Calculated properties

PBE run on PdNi5Al6 in C2/m, +1.5% biaxial strain in the (010) plane finished: density of states within about 0.4 eV of the Fermi level = 0.416 states/eV per atom